Simulation summary

According to DFT-HSE06, a BaSrMnSe3(100) slab (Pnma, orthorhombic) (terminated by Ba over Se, from the bulk band edges) has an IP of 4.7 eV.
At the DFT-r2SCAN level, a Mg2Ni3P(0001) slab (R-3m, rhombohedral) (terminated by half a layer of P over Mg) shows a displacement of surface phosphorus atoms away from the middle of the slab of -0.18 Å.
According to r²SCAN with HSE06 band edges, a V_Si center in beta-SiB3 (site multiplicity 8, Wyckoff letter h, frac. coords 0 0.15 0.0) (remark: further charges may be stable) has a 300 K emission peak width (FWHM) for capture of a VBM hole by the -1 charge state of 0.36 eV.
According to DFT-r2SCAN, a Ba2YTaO6(111) slab (Fm-3m, cubic) (terminated by half a layer of Y over BaO3, from the bulk band edges) has an E_vac − E_CBM of -0.9 eV.
At the r²SCAN+rVV10 level, Sr2GaO3Br (P4/nmm, tetragonal) shows a volume of 17 Å3/atom.
According to r²SCAN+rVV10 with HSE06 band edges, a Sb_i center in KCdSb (P4/nmm, tetragonal) has a charge-state transition level (1+/0) referenced to the VBM of 0.35 eV and a donor ionization energy (1+/0) of 0.02 eV.
According to DFT-r2SCAN, migration of the Nb_Rh–V_Rh pair in fcc Rh has a migration barrier for 3D diffusion of 1.89 eV, a maximum E_saddle among steps that move the dopant of 1.50 eV, a Qd of 3.71 eV, a formation energy ΔEf per vacancy of 1.81 eV and an Eb(sol–vac) (attraction positive) of -0.01 eV.
At the DFT-r2SCAN level, the (010) surface of BaRe2O8·H2O (P-1) (ending in half a plane of O2H4 over O) shows a surface energy of 0.3 J m⁻².
At the DFT-HSE06 level, a P_Se center in BiSiSe3 (R-3, rhombohedral) shows an acceptor ionization energy (0/1-) of 0.02 eV and a charge-state transition level (0/1-) under the CBM of 1.28 eV.
According to DFT-r2SCAN, a neutral V_Sr center in Sr3YRhO6 (R-3c, rhombohedral) (strontium-rich environment) has an unrelaxed formation energy E_f of 8.10 eV and a change in total magnetic moment of 2 μB.
According to DFT-r2SCAN, a HfTi3O8(01-1) slab (P-1, triclinic) (terminated by TiO over half a layer of O and 2 O) has a tensile surface stress τ averaged over in-plane directions of 0.3 N/m.
At the DFT-r2SCAN level, hole self-trapping in InNbO4 (P2/c, monoclinic) shows a polaron binding energy of 0.57 eV, a level energy relative to the VBM (E − E_VBM) of 1.67 eV, a lattice distortion energy of 1.10 eV and a hopping activation energy Ea of 0.15 eV.